DFT results

Ca2ScMoO6 in C2/m
functional: MACE-MPA-0 (machine-learned potential)
bulk modulus: 148 GPa

COTe in R3m, no. 160
functional: r2SCAN+D3(BJ)
shear modulus (Hill average): 4.08 GPa
Young's modulus (Hill average): 10.07 GPa
elastic constant C11: 9.60 GPa
elastic constant C12: 3.19 GPa
elastic constant C13: 1.50 GPa